Q: What does r²SCAN give for an O atom (bonded to 1 In and 3 Zn; 2.84 Å from the defect) at interstitial H (charge -1; as a hydroxyl; nearest metals Zn at 2.5 Å, Zn at 2.6 Å, Zn at 2.7 Å, In at 2.9 Å and Zn at 3.2 Å) in amorphous ternary oxide containing indium and zinc in a mole ratio of 1 to 1 (remark: such values missed their lab check; a learned potential made the glass; it may ionize in a larger cell; metals trap two of the electrons, and in HSE06 such forms are almost never as stable as charge +1; the sign means little, as η is near 1)?
A: The ¹⁷O quadrupole coupling C_Q (eQV_zz/h) is 2.85 MHz and the quadrupolar asymmetry is 0.92.

Task: estimate the r²SCAN on HSE06 geometries result for Al on Zr's site next to Hf on Zr's site in monoclinic ZrO2 (P21/c) (charge 0, spin 1/2, about C1 symmetry, nucleus: Zr with 7 O at 2.03 to 2.33 Å, 2.33 Å from the atom with the most spin) (remark: a lower, rearranged state exists; the isotropic part is numerically unsure by about 3 MHz; the isotropic part lacks core polarization; in a test radical the isotropic part was over 25% off the all-electron value).
Answer: ⁹¹Zr Fermi contact term A_iso 8.79 MHz

Task: estimate the rev-vdW-DF2//r²SCAN+rVV10 result for the reaction Co(CH3)* + F* + Al(CH3)3(g) → Co(CH3)2* + AlF(CH3)2(g) at a top Co atom (originally bonded to 5 F) on CoF2(110) surface (1.25 nm² cell) (remark: not checked against measurements; its electronic state is in doubt).
Answer: ΔE_rxn for the ligand-uptake step 0.24 eV

Task: estimate the LAK on r²SCAN geometries result for a Ga atom (bonded to 5 O; 2.96 Å from the defect) at an O vacancy holding one H (charge -1; as H on metal; the missing O was bonded to 2 In and 2 Ga; nearest metals In at 1.6 Å, In at 2.1 Å, Ga at 2.2 Å, Ga at 2.3 Å and Zn at 3.4 Å) in amorphous In-Ga-Zn oxide (In:Ga:Zn = 2:3:1) (remark: such values missed their lab check; a learned potential made the glass; metals trap two of the electrons, and in HSE06 such forms are almost never as stable as charge +1).
Answer: ⁷¹Ga quadrupole coupling constant (C_Q) 9.6 MHz

Task: estimate the HSE06 (partly with r²SCAN force constants) + T-matrix and Boltzmann transport result for Zr on Al's site in wurtzite AlN (P63mc) (charge -1, 2 unpaired electrons, no free-carrier scattering, 1e20 defects/cm³) (remark: the same calculation in r2SCAN missed its lab check on dopants that give free carriers; the defect's scattering is probably a little low; leaves out scattering by the defect's spin or reorientation; from a small supercell, whose images affect the defect strongly).
Answer: average phonon-defect scattering rate at 2 THz 2.3 ns⁻¹, average phonon-defect scattering rate at 3 THz 30 ns⁻¹, average phonon-defect scattering rate at 4 THz 440 ns⁻¹, average phonon-defect scattering rate at 6 THz 200 ns⁻¹, average phonon-defect scattering rate at 8 THz 140 ns⁻¹ and average phonon-defect scattering rate at 12 THz 150 ns⁻¹

Q: What does r²SCAN give for a P vacancy defect next to Zn at the Ga position in cubic GaP (charge 0) (remark: the vacancy's electrons may be shared out unevenly)?
A: The mean Bader charge on 3 Ga atoms at 4.7 Å from the defect centre is 0.80 e and the mean Bader charge on 2 P atoms at 5.0 Å from the defect centre is -0.79 e.

Task: estimate the CCSD(T)//ωB97X-D3(BJ) result for the gas-phase ligand exchange NbH3Cl2 + BH3 → NbH4Cl + BH2Cl (remark: not checked against measurements).
Answer: enthalpy change from reactants to products at 298 K 120.0 kJ/mol

Task: estimate the r²SCAN+rVV10 on r²SCAN geometries result for the recoil ejection of RuCl from the surface of initially clean Ru(0001) with 7.9 Cl atoms added per nm² (kick along the outward normal to the group fragment of 1 Ru and 1 Cl as a whole with ligands that it shared with its neighbours, which has 9 Ru-Ru, 2 Ru-Cl and 2 Cl-Ru bonds to the surface and whose Ru lies 2.09 Å below the highest atom, 0.76 nm² cell at 0 K) (remark: the same calculation in r2SCAN missed its lab check on differences between elements' cohesive energies).
Answer: frozen-atom removal energy (to take neutral fragment of 1 Ru and 1 Cl far away with every atom frozen) 8.71 eV